First-principles data

| compound | system | theory | remark | result |
|---|---|---|---|---|
| an isolated pair of neutral Cs atoms | lowest electronic state found, relative to the separate atoms | scalar-relativistic PBE0 | not checked against measurements | interaction energy (0.35 Å apart) 10638.4 eV; interaction energy (0.4 Å apart) 7369.1 eV; interaction energy (0.45 Å apart) 5275.1 eV; interaction energy (0.5 Å apart) 3840.7 eV; interaction energy (0.6 Å apart) 2114.1 eV; interaction energy (0.7 Å apart) 1292.7 eV |
| arsenic–tellurium neutral-atom pair in isolation | pair energy minus the sum of the isolated-atom energies, lowest state found | scalar-relativistic CCSD(T) | not checked against measurements | interaction energy (0.8 Å apart) 513.3 eV; interaction energy (0.9 Å apart) 313.7 eV; interaction energy (1 Å apart) 196.3 eV; interaction energy (1.1 Å apart) 126.3 eV; interaction energy (1.2 Å apart) 83.02 eV; interaction energy (1.3 Å apart) 54.93 eV |
| potassium–gold neutral-atom pair in isolation | pair energy minus the sum of the isolated-atom energies, lowest state found | scalar-relativistic LDA | not checked against measurements | interaction energy (0.3 Å apart) 8603.9 eV; interaction energy (0.35 Å apart) 5782.7 eV; interaction energy (0.4 Å apart) 3995.2 eV; interaction energy (0.45 Å apart) 2823.9 eV; interaction energy (0.5 Å apart) 2047.4 eV; interaction energy (0.6 Å apart) 1149.1 eV |
| potassium–rhodium neutral-atom pair in isolation | pair energy minus the sum of the isolated-atom energies, lowest state found | scalar-relativistic ωB97M-V | not checked against measurements | interaction energy (0.6 Å apart) 874.7 eV; interaction energy (0.7 Å apart) 522.1 eV; interaction energy (0.8 Å apart) 305.4 eV; interaction energy (0.9 Å apart) 181.9 eV; interaction energy (1 Å apart) 111.6 eV; interaction energy (1.1 Å apart) 70.03 eV |
| antimony–bismuth neutral-atom pair in isolation | pair energy minus the sum of the isolated-atom energies, lowest state found | scalar-relativistic ωB97M-V | not checked against measurements | interaction energy (0.9 Å apart) 593.7 eV; interaction energy (1 Å apart) 376.8 eV; interaction energy (1.1 Å apart) 241.0 eV |
| oxygen–iridium neutral-atom pair in isolation | pair energy minus the sum of the isolated-atom energies, lowest state found | scalar-relativistic PBE0 | not checked against measurements; lacks spin-orbit coupling, which matters here | interaction energy (0.8 Å apart) 150.2 eV; interaction energy (0.9 Å apart) 84.15 eV; interaction energy (1 Å apart) 46.38 eV; interaction energy (1.1 Å apart) 23.97 eV; interaction energy (1.2 Å apart) 10.53 eV; interaction energy (1.3 Å apart) 2.675 eV |
| an isolated pair of neutral S and Co atoms | lowest electronic state found, relative to the separate atoms | scalar-relativistic r²SCAN | not checked against measurements; r2SCAN's free Co atom has a configuration that isn't the lowest in CCSD(T) | interaction energy (0.8 Å apart) 153.3 eV; interaction energy (0.9 Å apart) 88.71 eV; interaction energy (1 Å apart) 53.09 eV; interaction energy (1.1 Å apart) 32.23 eV; interaction energy (1.2 Å apart) 19.32 eV; interaction energy (1.3 Å apart) 10.82 eV |
| zinc–yttrium neutral-atom pair in isolation | pair energy minus the sum of the isolated-atom energies, lowest state found | scalar-relativistic Hartree-Fock | not checked against measurements | interaction energy (2 Å apart) 4.171 eV; interaction energy (2.2 Å apart) 2.268 eV; interaction energy (2.4 Å apart) 1.275 eV; interaction energy (2.6 Å apart) 0.816 eV; interaction energy (2.8 Å apart) 0.566 eV |
| argon–zinc neutral-atom pair in isolation | pair energy minus the sum of the isolated-atom energies, lowest state found | scalar-relativistic ωB97M-V | not checked against measurements | interaction energy (1.8 Å apart) 4.320 eV; interaction energy (2 Å apart) 2.396 eV; interaction energy (2.2 Å apart) 1.377 eV; interaction energy (2.4 Å apart) 0.796 eV; interaction energy (2.6 Å apart) 0.452 eV; interaction energy (2.8 Å apart) 0.248 eV |
| carbon–mercury neutral-atom pair in isolation | pair energy minus the sum of the isolated-atom energies, lowest state found | scalar-relativistic CCSD(T) | not checked against measurements | interaction energy (1.8 Å apart) 0.301 eV; interaction energy (2 Å apart) -0.406 eV |
| an isolated pair of neutral C and Re atoms | lowest electronic state found, relative to the separate atoms | scalar-relativistic ωB97M-V | not checked against measurements; lacks spin-orbit coupling, which matters here | interaction energy (1.4 Å apart) -2.067 eV; interaction energy (1.5 Å apart) -4.061 eV |
| arsenic–lutetium neutral-atom pair in isolation | pair energy minus the sum of the isolated-atom energies, lowest state found | scalar-relativistic Hartree-Fock | not checked against measurements | interaction energy (0.35 Å apart) 8147.0 eV; interaction energy (0.4 Å apart) 5501.9 eV; interaction energy (0.45 Å apart) 3854.5 eV; interaction energy (0.5 Å apart) 2773.0 eV; interaction energy (0.6 Å apart) 1485.6 eV; interaction energy (0.7 Å apart) 815.5 eV |
| chlorine–potassium neutral-atom pair in isolation | pair energy minus the sum of the isolated-atom energies, lowest state found | scalar-relativistic ωB97M-V | not checked against measurements | interaction energy (1 Å apart) 87.50 eV; interaction energy (1.1 Å apart) 57.36 eV; interaction energy (1.2 Å apart) 39.19 eV; interaction energy (1.3 Å apart) 28.43 eV; interaction energy (1.4 Å apart) 20.39 eV; interaction energy (1.5 Å apart) 13.92 eV |
| an isolated pair of neutral Cr and Au atoms | lowest electronic state found, relative to the separate atoms | scalar-relativistic Hartree-Fock | not checked against measurements | interaction energy (2.2 Å apart) 0.409 eV |
| magnesium–bromine neutral-atom pair in isolation | pair energy minus the sum of the isolated-atom energies, lowest state found | scalar-relativistic LDA | not checked against measurements | interaction energy (0.2 Å apart) 8024.0 eV; interaction energy (0.25 Å apart) 5035.1 eV; interaction energy (0.3 Å apart) 3292.7 eV; interaction energy (0.35 Å apart) 2233.4 eV; interaction energy (0.4 Å apart) 1572.5 eV; interaction energy (0.45 Å apart) 1147.2 eV |
| lithium–strontium neutral-atom pair in isolation | pair energy minus the sum of the isolated-atom energies, lowest state found | scalar-relativistic r²SCAN | not checked against measurements | interaction energy (2.4 Å apart) 0.766 eV; interaction energy (2.6 Å apart) 0.435 eV; interaction energy (2.8 Å apart) 0.089 eV; interaction energy (3 Å apart) -0.179 eV |